* RuCuAl$_4$ [I422], neutral H interstitial defect (H$_\text{i}$), 24-atom cell: DFT-PBEsol mean density of states in a window of roughly ±0.4 eV centred on E$_F$ 0.450 states/eV per atom
* BiGaS3, sheet: DFT (LDA) computed band gap 1.29 eV
* S [C2]: PBEsol+D3(BJ) computed band gap 1.73 eV [measured: S (Fddd): band gap = 2.5 eV]
* CuAl2-type Zr$_2$Ni, (101) face, 8.2 Å film: DFT-r2SCAN (remark: doubtful: it includes the strain energy of another functional's geometry) γ$_{surf}$ 1.86 J/m²
* H-phase Ti$_2$AlN, Ga-on-Al substitution (GaAl), 12.5% Ga: DFT-PBEsol mean density of states in a window of roughly ±0.4 eV centred on E$_F$ 0.441 states/eV per atom
* MoP, (11-20)-oriented film, about 10 Å thick, with N for the outermost P: DFT-PBEsol mean density of states in a window of roughly ±0.2 eV centred on E$_F$ 0.746 states/eV per atom
* PtCoO$_2$ [R-3m], (11-20) face, 4.2 Å film: DFT (LDA) net magnetization 0.30 μ_B/atom
* TaTiAl$_8$ [P2/m], B-on-Al substitution (BAl) (site 1 of 4), 1 in 32: DFT-PBE mean density of states in a window of roughly ±0.4 eV centred on E$_F$ 0.531 states/eV per atom